First-principles data

Crystal  Space group  Case  Functional  Remark  Substitution energy [eV]
Sn5Ge7  P-4m2, #115  Ga_Ge (site 4 of 4), sublattice concentration 1/14  PBEsol  -  0.0
AgSn2Sb  R-3m, #166  Ge_Sn, sublattice concentration 1/14  PET-OMAD-S (machine-learned potential)  -  0.0
VWTaC3  P3m1, #156  Ti_V, sublattice concentration 1/4  r2SCAN  -  -1.4
Ag2HgSiSe3Te  Cm, #8  S_Se (site 2 of 2), sublattice concentration 1/12  PBEsol  -  -0.2
CaPd4Ga6  P-6m2, #187  Au_Pd (9-fold site), sublattice concentration 1/12  r²SCAN-L  doubtful: it includes the strain energy of another functional's geometry  0.7
CsB2TaO6  Pmn21, #31  Hf_Ta, sublattice concentration 1/4  r2SCAN  doubtful  1.2
TiMo3S7Se  Pm, #6  As_S (site 6 of 7), sublattice concentration 1/28  r²SCAN+D3(BJ)-ATM  -  2.3
L10 CoPt  P4/mmm  Au substituting for Co, 1 in 16  PBEsol  -  0.7
CdSnZn2Te4  I-4, #82  In_Cd, sublattice concentration 1/4  HSE06  doubtful  1.1
Sr2IrZn  R3m, #160  Zr_Sr (site 1 of 2), sublattice concentration 1/14  r2SCAN  -  0.4
K2Na2SSe  P4mm  I substituting for S, 1 in 4  r2SCAN  doubtful  1.7
LiSrBi  P4/nmm  Cd substituting for Li, 1 in 8  rev-vdW-DF2  doubtful: it includes the strain energy of another functional's geometry  1.2
Co3CuAl4  P4/mmm, #123  Cd_Al (13-fold site), sublattice concentration 1/16  MS-B86bl  doubtful: it includes the strain energy of another functional's geometry  1.7
Zr2TiSnS8  P2/m, #10  N_S (site 2 of 4), sublattice concentration 1/16  rVV10  -  1.7
RhSn2  I4/mcm  Sc substituting for Sn, 1 in 16  PBEsol  -  -1.2
Nb3CN2  P-6m2, #187  P_N (site 2 of 3), sublattice concentration 1/16  SevenNet-l3i5 (machine-learned potential)  -  2.2
Ti4GaC2S  P-6m2, #187  Ge_Ga, sublattice concentration 1/4  HSE06  -  -0.3
SrAg3Al2  P6/mmm, #191  Pd_Ag, sublattice concentration 1/18  PBEsol  -  -1.1
IrNiSe4  C2/m, #12  Cl_Se (next to 2 Ir and 1 Ni), sublattice concentration 1/24  r²SCAN+rVV10  doubtful: it includes the strain energy of another functional's geometry  -0.5
Ag2CuSbS4  I-42m, #121  As_S, sublattice concentration 1/16  HSE06  doubtful: it includes the strain energy of another functional's geometry  1.4
OsOCl2  Immm, #71  N_O, sublattice concentration 1/9  r2SCAN  doubtful: it includes the strain energy of another functional's geometry  1.8
wurtzite-stannite Cu2ZnSnS4  -  Se_S (site 1 of 3), sublattice concentration 1/16  r2SCAN  -  0.3
HfZrTaS6  -  Br substituting for S (next to 1 Hf and 2 Zr) in a sheet, 1 in 18  PET-OMat-S (machine-learned potential)  -  -0.1
RbKAuP  P21/m, #11  Pb_Au, sublattice concentration 1/8  PET-MAD-S 1.6 (machine-learned potential)  -  1.5
NiAs-type AlAs  P63/mmc, #194  Cd_Al, sublattice concentration 1/24  r²SCAN-L  doubtful: it includes the strain energy of another functional's geometry  1.1
Li7TaO6  R3, #146  Al_Li (site 1 of 3), sublattice concentration 1/14  PET-OMat-S (machine-learned potential)  -  3.1
Hf4Co7Ge6  Im-3m, #229  Ir_Co (6-fold site), sublattice concentration 1/14  r²SCAN+rVV10  -  -1.1
stannite Cu2ZnGeSe4  -  Sb_Ge, sublattice concentration 1/4  r2SCAN  -  1.0
InAl2As3  Cc, #9  Pb_In, sublattice concentration 1/8  HSE06  doubtful: it includes the strain energy of another functional's geometry  1.7
Cu2HgSiSe2Te2  Fmm2, #42  In_Hg, sublattice concentration 1/4  r²SCAN+SOC  doubtful: it includes the strain energy of another functional's geometry  0.0
WFeCo2  P4/mmm, #123  Mo_W, sublattice concentration 1/8  HSE06  -  0.3
CaP  P-62m, #189  Te_P (site 1 of 2), sublattice concentration 1/18  r2SCAN  doubtful  0.6